According to DFT (r2SCAN), Co_Ru substitutional defect at the coincidence-site interface of RuAl(110) and cubic (3C) SiC(111) with Si termination (one solute atom per 1.64 nm², with SiC strained 0.8% and -1.3% to fit a 13:20 surface-cell match at 16.1° rotation) (remark: not checked against measurements; an idealized interface, with no sites tried inside the SiC; includes a transfer of charge that parted faces wouldn't have) has an impurity segregation energy to the cleaved SiC face from substitutional solution in bulk RuAl (negative favours segregation) of 0.74 eV.